Computed values

r2SCAN meta-GGA gives intermetallic MgAg2Au3 (No. 65) an average volume per atom of 17.3 Å^3/atom.